Relaxed structures from a DFT study of Zr on Al's site near the interface of amorphous ZrO2 on amorphous Al2O3

They can include metastable forms and reference structures, such as a clean host or a free molecule. Learned potentials proposed many of the starting structures, and made any amorphous part.

A periodic cell (Al51O158Zr41, charge +1), relaxed in HSE06:
250
Lattice="11 0 0 0 11 0 0 0 23.5601" pbc="T T T"
Al 7.702 5.693 0.015
Al 3.263 7.136 0.048
O 0.665 4.512 0.121
Zr 10.99 6.559 0.134
Zr 4.569 2.271 0.429
Zr 1.06 9.466 0.38
O 9.567 3.088 0.509
O 3.711 5.409 0.517
O 2.246 0.159 0.574
O 7.088 7.24 0.579
Zr 8.07 1.806 0.799
O 10.057 8.283 1.019
Zr 8.028 8.917 0.993
Zr 4.446 10 1.019
O 1.603 7.535 1.27
O 4.332 7.764 1.409
O 8.529 10.958 1.429
O 7.383 4.96 1.629
O 0.805 1.943 1.662
O 6.283 9.799 1.708
Zr 5.295 5.807 1.906
O 4.326 1.079 1.985
O 4.959 3.692 2.034
Zr 10.948 3.806 2.13
O 10.201 5.866 2.098
O 0.734 9.757 2.381
O 6.936 1.63 2.613
Zr 2.069 0.603 2.742
O 3.29 9.868 2.656
O 1.571 4.303 3.023
Zr 10.588 8.008 3.029
O 8.493 8.911 3.08
Zr 2.907 7.935 3.211
O 3.863 6.148 3.346
Zr 8.235 5.304 3.425
Zr 7.397 10.758 3.354
O 6.608 6.637 3.459
Zr 5.16 2.43 3.61
O 9.465 3.572 3.565
O 1.211 6.982 3.97
O 3.263 1.665 4.069
O 8.996 0.659 4.285
O 6.968 3.913 4.324
O 0.996 0.683 4.444
O 9.38 6.908 4.394
Zr 2.595 4.964 4.538
O 6.155 9.57 4.491
O 4.39 3.983 4.721
Zr 7.495 7.94 4.897
O 10.947 8.913 4.93
Zr 8.36 2.47 5.034
O 3.45 8.428 5.047
O 6.442 1.531 5.199
Zr 10.427 10.766 5.521
O 1.801 3.363 5.586
O 8.589 9.516 5.727
O 7.54 5.939 5.805
Zr 2.365 1.368 5.934
Zr 0.039 7.086 5.986
O 4.188 0.31 6.084
Zr 5.729 4.861 6.074
O 1.712 5.864 6.233
Zr 4.763 9.359 6.176
O 10.176 1.877 6.277
O 10.287 5.152 6.327
O 4.264 6.078 6.563
O 6.544 8.291 6.673
O 1.321 10.812 6.719
O 8.08 3.314 6.839
O 4.891 3.267 7.199
Zr 0.833 4.081 7.209
Zr 5.731 1.362 7.275
Zr 8.543 5.204 7.505
O 1.144 8.031 7.465
O 7.812 0.78 7.557
Zr 7.834 9.698 7.576
O 9.95 10.485 7.611
O 9.478 7.267 7.656
O 1.715 2.313 7.847
Zr 2.919 6.89 7.862
O 5.852 10.347 7.886
O 6.496 5.107 8.034
O 3.829 8.696 8.032
Zr 9.534 1.688 8.138
Zr 0.789 9.851 8.372
O 3.967 0.943 8.495
O 10.186 3.691 8.552
O 1.652 5.282 8.642
O 6.247 2.279 9.102
Zr 5.189 4.031 9.139
O 0.007 0.88 9.495
O 4.231 5.932 9.505
O 8.382 9.142 9.487
Zr 2.445 1.608 9.645
O 8.663 5.574 9.551
Zr 4.492 10.228 9.63
Zr 9.538 7.461 9.713
O 2.204 10.383 9.668
O 3.278 3.5 10.04
O 0.079 8.725 10.004
O 2.342 7.28 10.216
O 8.897 2.261 10.309
O 5.897 8.572 10.368
O 6.356 0.033 10.455
Zr 9.78 4.248 10.642
Zr 2.183 5.2 10.583
O 3.985 0.804 10.921
Zr 6.93 1.879 10.968
O 6.095 3.872 11.011
O 10.607 6.108 11.066
Zr 4.517 7.249 11.055
O 0.781 3.769 11.174
O 3.651 9.069 11.332
Zr 7.409 9.553 11.277
Zr 10.391 0.937 11.441
Zr 1.575 8.864 11.472
O 1.641 1.286 11.634
O 8.788 7.889 11.748
O 8.351 0.462 12.081
O 3.377 5.909 12.154
O 6.305 6.458 12.188
O 8.539 4.35 12.253
Al 6.775 4.744 12.343
O 10.923 10.27 12.311
Al 3.259 0.507 12.472
Al 10.163 7.003 12.575
O 0.778 7.634 12.78
O 6.432 1.996 12.945
O 10.56 2.228 12.988
Zr 1.536 2.767 13.049
O 7.011 9.052 13.223
Al 7.442 7.3 13.288
O 2.193 10.216 13.303
O 4.643 10.852 13.427
O 3.389 2.005 13.522
O 1.814 4.599 13.706
Al 7.942 1.184 13.789
O 8.972 6.403 13.788
Al 2.931 6.155 13.876
O 3.656 7.934 14.045
Al 0.444 10.503 14.038
O 6.792 4.556 14.102
Al 5.225 1.409 14.163
Al 8.637 4.511 14.357
Al 3.642 9.735 14.388
O 8.599 2.693 14.535
O 9.493 0.257 14.571
O 4.441 5.638 14.735
O 6.734 0.427 14.848
O 0.948 1.284 14.786
Al 6.714 9.665 14.892
Al 10.166 1.945 14.95
O 6.682 7.297 14.991
O 10.482 4.346 15.205
Al 5.51 4.413 15.309
Al 4.862 7.367 15.255
O 0.31 9.353 15.263
O 2.014 6.269 15.414
Al 1.236 4.677 15.476
O 5.161 2.655 15.585
O 5.09 9.299 15.586
O 3.272 10.972 15.751
O 8.151 9.215 15.86
Al 2.271 1.431 16.038
O 2.142 3.283 16.128
O 8.306 5.311 16.106
Al 8.102 7.405 16.181
Al 9.21 10.644 16.382
O 9.861 7.193 16.551
O 9.909 1.512 16.659
Al 10.052 5.394 16.704
Al 0.058 8.5 16.709
O 4.175 7.252 16.915
O 5.768 4.858 17.068
Al 2.438 6.455 17.113
Al 4.321 10.33 17.148
O 0.755 5.372 17.292
Al 5.536 2.336 17.353
O 7.25 2.917 17.551
Al 7.497 4.735 17.581
O 1.512 7.906 17.552
O 10.326 9.886 17.619
O 8.021 0.188 17.711
O 5.384 0.656 17.701
O 7.199 7.186 17.715
O 2.545 1.565 17.77
Al 8.63 1.844 17.764
Al 2.502 3.379 17.941
O 3.117 5.145 18.134
Al 5.479 7.64 18.058
O 9.612 4.502 18.205
O 5.419 9.34 18.214
O 2.885 10.117 18.276
O 4.394 3.143 18.565
Al 4.832 4.948 18.649
Al 6.727 10.465 18.73
Al 2.036 8.781 18.956
O 1.121 3.511 19.089
Al 0.166 4.995 19.17
Al 2.644 0.561 19.336
O 7.557 5.192 19.293
Al 10.586 10.477 19.291
O 9.106 2.191 19.386
O 5.151 6.568 19.373
Al 7.921 7.105 19.443
O 0.817 0.685 19.61
O 7.562 9.033 19.587
O 9.62 7.007 19.677
Al 8.777 3.959 19.849
O 0.536 9.091 19.82
O 1.062 6.284 20.065
O 2.934 8.002 20.212
O 6.631 0.52 20.268
O 2.695 2.027 20.388
Al 0.928 2.301 20.367
O 5.285 4.446 20.465
O 9.407 10.893 20.521
Al 3.91 3.238 20.584
Al 10.941 7.607 20.569
Al 8.196 1.355 20.714
O 3.675 10.671 20.686
O 10.265 4.303 20.761
Al 2.621 6.342 20.977
O 7.806 3.124 21.119
O 7.126 7.12 21.097
Al 5.658 6.131 21.164
O 2.897 4.55 21.314
Al 7.163 8.864 21.287
Al 5.186 0.341 21.418
Al 3.892 8.937 21.394
O 4.985 2.272 21.622
O 5.576 9.451 21.704
Al 6.31 3.513 21.858
O 4.252 6.986 21.923
O 0.383 2.395 22.076
O 0.04 8.062 22.289
Al 9.478 10.667 22.26
O 8.397 1.035 22.488
Al 10.291 3.857 22.546
O 8.335 9.34 22.539
O 6.365 5.139 22.569
O 1.893 6.357 22.639
O 9.351 5.502 22.962
Al 2.432 4.559 23.093
O 3.056 8.948 23.057
O 10.993 10.947 23.069
O 4.989 0.393 23.207
O 2.698 2.786 23.423
Al 1.199 1.536 23.488
O 6.508 2.739 23.522

A periodic cell (Al51O158Zr41, net moment 1 μB), relaxed in HSE06:
250
Lattice="11 0 0 0 11 0 0 0 23.5601" pbc="T T T"
Al 7.709 5.703 0.013
O 0.677 4.516 0.131
Zr 10.996 6.565 0.138
Al 3.264 7.139 0.056
Zr 4.576 2.264 0.419
Zr 1.068 9.472 0.39
O 9.578 3.09 0.52
O 3.711 5.409 0.517
O 2.252 0.164 0.579
O 7.112 7.256 0.564
Zr 8.085 1.801 0.801
O 10.073 8.29 1.024
Zr 8.042 8.936 1.003
Zr 4.462 9.996 1.033
O 1.618 7.54 1.27
O 4.346 7.756 1.411
O 8.551 10.958 1.422
O 7.386 4.965 1.621
O 0.828 1.956 1.67
O 6.297 9.81 1.724
Zr 5.299 5.793 1.903
O 4.329 1.069 1.979
O 4.961 3.673 2.018
Zr 10.979 3.821 2.147
O 10.22 5.874 2.095
O 0.735 9.773 2.388
O 6.944 1.61 2.593
O 3.292 9.856 2.66
Zr 2.081 0.6 2.75
Zr 10.601 8.013 3.036
O 1.572 4.308 3.089
O 8.501 8.914 3.08
Zr 2.926 7.917 3.22
O 3.877 6.124 3.348
Zr 8.235 5.302 3.425
O 6.614 6.644 3.432
Zr 7.409 10.754 3.405
Zr 5.183 2.402 3.587
O 9.479 3.585 3.562
O 1.218 7.009 3.97
O 3.293 1.631 4.08
O 9.055 0.672 4.225
O 6.957 3.882 4.267
O 9.389 6.907 4.383
O 1.015 0.697 4.457
O 6.14 9.523 4.478
Zr 2.648 4.949 4.598
O 4.419 3.939 4.705
Zr 7.501 7.931 4.878
O 10.93 8.911 4.948
Zr 8.378 2.461 5.006
O 6.502 1.437 5.146
O 3.468 8.392 5.055
Zr 10.437 10.778 5.509
O 1.863 3.339 5.629
O 7.551 5.919 5.74
O 8.55 9.582 5.677
Zr 2.408 1.336 5.955
Zr 0.037 7.078 5.995
O 4.229 0.268 6.08
Zr 5.777 4.794 6.051
O 1.698 5.845 6.237
Zr 4.783 9.315 6.192
O 10.125 1.873 6.286
O 10.288 5.14 6.31
O 4.238 5.969 6.53
O 7.95 3.362 6.741
O 6.578 8.254 6.668
O 1.345 10.783 6.708
O 4.94 3.206 7.17
Zr 0.823 4.047 7.22
Zr 5.779 1.322 7.277
Zr 8.547 5.188 7.471
O 1.171 7.997 7.467
O 7.848 0.758 7.598
O 9.474 7.292 7.619
Zr 7.866 9.666 7.569
O 9.976 10.447 7.586
O 1.661 2.251 7.855
Zr 2.924 6.819 7.872
O 5.889 10.306 7.887
O 6.497 5.126 8.004
O 3.876 8.617 8.031
Zr 9.584 1.619 8.195
Zr 0.809 9.813 8.363
O 3.998 0.903 8.474
O 10.109 3.667 8.488
O 1.65 5.214 8.639
O 6.288 2.25 9.098
Zr 5.235 3.996 9.111
O 0.014 0.8 9.517
O 8.656 5.588 9.499
O 4.256 5.873 9.494
O 8.405 9.144 9.488
Zr 2.469 1.55 9.633
Zr 4.536 10.192 9.644
O 2.244 10.333 9.633
Zr 9.539 7.453 9.72
O 3.347 3.433 9.918
O 0.11 8.684 9.989
O 2.369 7.208 10.217
O 8.925 2.23 10.303
O 5.938 8.563 10.398
O 6.39 0.023 10.458
Zr 9.746 4.248 10.614
Zr 2.276 5.072 10.607
O 4.018 0.759 10.912
Zr 6.962 1.863 10.981
O 0.692 3.701 11.008
O 6.12 3.861 10.999
Zr 4.542 7.205 11.03
O 10.542 6.099 11.088
O 3.678 9.024 11.305
Zr 7.45 9.554 11.303
Zr 1.612 8.804 11.442
Zr 10.454 0.954 11.502
O 1.689 1.239 11.605
O 8.818 7.925 11.74
O 8.366 0.479 12.106
O 8.541 4.323 12.248
O 3.43 5.936 12.184
O 6.324 6.434 12.194
O 10.953 10.266 12.341
Al 6.788 4.716 12.356
Al 3.267 0.509 12.468
Al 10.16 7.012 12.588
O 0.795 7.614 12.767
Zr 1.669 2.934 12.871
O 6.439 2.014 12.954
O 10.681 2.233 13.035
O 7.018 9.042 13.249
Al 7.41 7.283 13.329
O 2.248 10.174 13.289
O 4.663 10.852 13.421
O 3.435 2.015 13.502
O 1.758 4.707 13.699
Al 7.928 1.201 13.822
O 8.953 6.415 13.786
Al 2.924 6.191 13.892
Al 0.567 10.422 14.047
O 6.81 4.551 14.121
O 3.66 7.943 14.085
Al 5.202 1.433 14.156
Al 8.671 4.518 14.382
Al 3.68 9.738 14.395
O 8.662 2.699 14.524
O 9.382 0.234 14.6
O 4.432 5.641 14.762
O 6.695 0.458 14.872
O 0.905 1.06 14.902
Al 10.207 1.843 14.91
Al 6.71 9.697 14.901
O 6.664 7.273 15.02
O 10.45 4.484 15.209
O 0.292 9.232 15.207
Al 5.519 4.427 15.322
Al 4.854 7.364 15.291
O 2.017 6.28 15.448
Al 1.204 4.7 15.455
O 5.155 2.675 15.599
O 5.104 9.3 15.611
O 3.299 10.976 15.755
O 8.109 9.218 15.902
Al 2.227 1.395 16.041
O 2.064 3.266 16.109
O 8.281 5.338 16.138
Al 8.072 7.41 16.214
Al 9.176 10.659 16.386
O 9.825 7.217 16.609
O 9.9 1.527 16.653
Al 10.037 5.429 16.728
Al 0.047 8.498 16.709
O 4.161 7.265 16.949
O 5.761 4.867 17.088
Al 2.418 6.46 17.137
Al 4.328 10.336 17.155
O 0.74 5.398 17.331
Al 5.53 2.341 17.359
O 7.244 2.925 17.566
Al 7.487 4.741 17.602
O 1.501 7.92 17.567
O 10.337 9.91 17.594
O 8.022 0.204 17.736
O 5.388 0.661 17.72
O 7.173 7.197 17.749
O 2.549 1.572 17.768
Al 8.637 1.864 17.764
Al 2.474 3.38 17.917
O 3.107 5.133 18.126
Al 5.459 7.649 18.09
O 9.605 4.508 18.22
O 5.41 9.35 18.248
O 2.883 10.128 18.279
O 4.389 3.141 18.58
Al 4.818 4.946 18.654
Al 6.726 10.475 18.743
Al 2.031 8.796 18.962
O 1.117 3.51 19.091
Al 0.17 5.002 19.17
Al 2.644 0.572 19.336
O 7.557 5.202 19.313
Al 10.582 10.491 19.274
O 9.114 2.2 19.391
O 5.119 6.564 19.393
Al 7.921 7.113 19.456
O 0.816 0.692 19.606
O 7.571 9.045 19.599
O 9.617 7.013 19.702
O 0.525 9.103 19.816
Al 8.783 3.967 19.858
O 1.065 6.291 20.073
O 2.925 8.017 20.224
O 6.635 0.527 20.281
O 2.689 2.027 20.4
Al 0.924 2.306 20.371
O 5.29 4.442 20.473
O 9.413 10.901 20.518
Al 3.911 3.236 20.575
Al 10.945 7.618 20.575
Al 8.204 1.362 20.715
O 3.675 10.677 20.691
O 10.273 4.305 20.772
Al 2.624 6.35 20.981
O 7.808 3.128 21.121
O 7.116 7.128 21.101
Al 5.653 6.129 21.17
O 2.901 4.555 21.309
Al 7.168 8.87 21.297
Al 5.189 0.343 21.421
Al 3.892 8.945 21.402
O 4.982 2.272 21.625
O 5.577 9.454 21.705
Al 6.311 3.514 21.859
O 4.25 6.99 21.929
O 0.389 2.398 22.084
O 0.051 8.073 22.293
Al 9.49 10.672 22.256
O 8.414 1.042 22.485
O 8.345 9.348 22.538
Al 10.298 3.858 22.559
O 6.367 5.142 22.575
O 1.895 6.359 22.641
O 9.359 5.505 22.965
Al 2.438 4.561 23.089
O 3.064 8.953 23.066
O 0.004 10.951 23.067
O 4.996 0.385 23.209
O 2.705 2.789 23.419
Al 1.207 1.54 23.495
O 6.515 2.732 23.517

A periodic cell (Al51O158Zr41, net moment 1 μB), relaxed in HSE06:
250
Lattice="11 0 0 0 11 0 0 0 23.5601" pbc="T T T"
Al 7.709 5.671 0.014
O 0.684 4.511 0.095
Zr 10.991 6.547 0.155
Zr 1.059 9.478 0.352
O 2.263 0.149 0.517
Zr 4.561 2.267 0.453
O 9.584 3.062 0.507
O 3.808 5.361 0.468
O 7.017 7.191 0.583
Zr 8.057 1.8 0.803
O 9.914 8.202 0.983
Zr 7.96 8.889 0.994
Zr 4.4 10.014 1.011
O 1.357 7.601 1.434
O 4.306 7.719 1.416
O 8.479 10.935 1.388
O 0.817 1.921 1.638
O 7.411 4.913 1.623
O 6.218 9.774 1.726
Zr 5.359 5.75 1.929
O 4.291 1.036 1.988
O 4.966 3.648 2.063
Zr 10.949 3.783 2.133
O 10.192 5.774 2.074
O 0.569 9.907 2.268
O 6.915 1.609 2.582
O 3.164 9.804 2.602
Zr 2.019 0.585 2.746
Zr 10.62 8.065 2.938
O 1.609 4.255 2.977
O 8.476 8.915 3.07
Zr 2.962 7.854 3.221
O 3.908 6.07 3.349
Zr 8.285 5.285 3.436
O 6.651 6.601 3.438
Zr 7.379 10.742 3.357
Zr 5.168 2.366 3.641
O 9.507 3.539 3.6
O 1.244 6.929 3.955
O 3.265 1.622 4.09
O 8.975 0.581 4.312
O 7.001 3.885 4.317
O 9.46 6.897 4.336
O 1.005 0.641 4.473
Zr 2.647 4.829 4.525
O 6.206 9.553 4.52
O 4.436 3.917 4.753
O 0.045 8.941 4.806
Zr 7.543 7.916 4.907
O 3.51 8.381 5.025
Zr 8.373 2.433 5.067
O 6.46 1.481 5.167
O 1.754 3.307 5.579
Zr 10.421 10.72 5.552
O 7.613 5.925 5.781
Zr 0.23 7.073 5.791
O 8.693 9.355 5.804
Zr 2.375 1.312 5.973
O 4.232 0.255 6.114
Zr 5.832 4.807 6.082
O 1.824 5.806 6.172
Zr 4.798 9.297 6.237
O 10.174 1.818 6.259
O 10.34 5.38 6.524
O 4.354 6.015 6.619
O 6.538 8.227 6.66
O 8.109 3.35 6.813
O 1.353 10.745 6.761
O 5.002 3.189 7.17
Zr 5.787 1.247 7.295
Zr 0.85 4.068 7.254
O 1.096 7.941 7.43
O 7.848 0.677 7.491
Zr 8.568 5.27 7.624
O 9.991 10.406 7.619
Zr 7.925 9.468 7.696
O 1.757 2.288 7.829
Zr 2.965 6.814 7.866
O 6.55 5.097 8.046
O 8.95 7.449 8.015
O 3.801 8.655 8.02
O 5.904 10.252 7.968
Zr 9.518 1.628 8.132
Zr 0.786 9.742 8.399
O 3.963 0.864 8.532
O 10.198 3.628 8.518
O 1.735 5.243 8.608
O 6.289 2.204 9.099
Zr 5.237 3.951 9.098
O 0.056 0.829 9.441
O 4.308 5.854 9.536
Zr 2.407 1.565 9.669
O 8.768 5.469 9.66
O 8.559 9.424 9.7
Zr 4.477 10.216 9.696
O 2.186 10.297 9.73
O 3.383 3.41 9.91
Zr 9.478 7.428 10.023
O 0.142 8.609 10.082
O 8.855 2.155 10.193
O 2.44 7.231 10.227
O 5.914 8.55 10.316
O 6.234 0.056 10.582
Zr 2.38 5.091 10.578
Zr 9.822 4.083 10.736
O 0.862 3.718 10.841
O 3.88 0.812 10.99
Zr 6.946 1.865 10.986
O 6.05 3.812 11.018
Zr 4.586 7.204 11.06
O 10.619 6 11.279
Zr 7.381 9.583 11.319
Zr 10.383 0.812 11.351
O 3.699 9.026 11.385
Zr 1.656 8.833 11.498
O 1.563 1.276 11.665
O 8.492 7.796 11.707
O 8.364 0.44 12.1
O 3.407 5.905 12.237
O 6.282 6.423 12.238
O 8.437 4.303 12.292
O 10.385 2.474 12.411
Al 6.697 4.703 12.353
O 10.957 10.199 12.364
Al 3.159 0.667 12.575
Zr 1.364 2.994 12.804
O 1.236 7.412 12.94
O 6.539 2.035 12.995
Al 10.843 6.275 13.002
Al 7.588 7.278 13.207
O 7.048 9.05 13.273
O 2.216 10.274 13.347
O 4.651 0.042 13.446
O 0.854 4.853 13.603
O 3.08 2.079 13.737
Al 8.105 1.182 13.784
O 9.17 6.264 13.818
Al 2.816 6.574 13.788
O 6.706 4.527 14.133
O 3.745 8.089 14.061
Al 0.399 10.591 14.095
Al 5.456 1.399 14.244
Al 8.523 4.484 14.309
Al 3.705 9.857 14.381
O 8.691 2.704 14.527
O 9.574 0.323 14.612
O 4.374 5.744 14.707
O 0.83 1.421 14.765
O 6.878 0.433 14.877
Al 6.807 9.664 14.911
O 6.775 7.265 14.963
Al 4.939 7.403 15.217
Al 10.212 2.133 15.258
Al 5.374 4.465 15.284
O 1.986 6.289 15.345
O 0.314 9.358 15.265
Al 1.153 4.731 15.478
O 5.136 2.656 15.582
O 10.501 4.027 15.552
O 5.181 9.358 15.59
O 3.329 0.032 15.719
Al 2.462 1.649 15.652
O 8.222 9.205 15.878
O 2.277 3.483 15.982
O 8.313 5.26 16.126
Al 8.137 7.397 16.177
Al 9.223 10.655 16.415
O 9.881 7.15 16.557
Al 0.053 8.499 16.705
O 9.843 1.45 16.81
Al 10.032 5.335 16.785
O 4.19 7.304 16.87
O 5.707 4.877 17.043
Al 2.454 6.496 17.054
Al 4.316 10.367 17.117
O 0.775 5.423 17.278
Al 5.474 2.363 17.366
O 2.548 1.667 17.549
O 1.526 7.93 17.547
O 7.194 2.927 17.565
Al 7.413 4.748 17.561
O 10.309 9.857 17.642
O 7.957 0.146 17.729
O 5.351 0.687 17.732
O 7.199 7.197 17.696
Al 8.515 1.8 17.83
Al 2.482 3.446 17.834
Al 5.477 7.669 18.033
O 3.107 5.208 18.113
O 5.372 9.361 18.225
O 2.86 10.165 18.221
O 9.661 4.538 18.308
O 4.358 3.187 18.555
Al 4.797 4.983 18.64
Al 6.676 10.466 18.758
Al 2.046 8.825 18.946
Al 2.598 0.667 19.143
O 1.152 3.547 19.057
Al 0.193 5.014 19.211
O 7.548 5.203 19.27
O 5.17 6.589 19.346
Al 10.583 10.501 19.284
O 9.062 2.2 19.404
Al 7.918 7.132 19.431
O 0.789 0.751 19.5
O 7.52 9.038 19.584
O 9.612 7.073 19.702
O 0.558 9.135 19.837
Al 8.778 3.977 19.861
O 1.045 6.308 20.123
O 2.932 8.018 20.205
O 6.614 0.538 20.28
O 2.688 2.034 20.306
Al 0.923 2.331 20.334
O 5.264 4.458 20.442
O 9.405 10.898 20.526
Al 3.885 3.256 20.553
Al 10.941 7.658 20.588
O 3.659 10.697 20.648
Al 8.18 1.366 20.736
O 10.286 4.278 20.777
Al 2.616 6.364 20.996
O 7.795 3.142 21.129
Al 5.696 6.115 21.122
O 7.14 7.123 21.089
O 2.867 4.562 21.308
Al 7.139 8.865 21.285
Al 5.149 0.372 21.405
Al 3.871 9.006 21.354
O 4.952 2.291 21.608
O 5.556 9.46 21.692
Al 6.29 3.506 21.857
O 4.293 6.962 21.867
O 0.405 2.381 22.055
O 0.075 8.078 22.311
Al 9.452 10.659 22.269
O 8.386 1.037 22.489
O 6.389 5.133 22.536
O 8.301 9.337 22.536
Al 10.308 3.844 22.555
O 1.963 6.4 22.718
O 9.355 5.491 22.956
O 10.984 10.942 23.041
Al 2.454 4.558 23.1
O 3.095 8.911 23.053
O 4.977 0.4 23.199
O 2.705 2.785 23.416
Al 1.211 1.525 23.465
O 6.491 2.728 23.512
Al 3.47 7.091 23.502
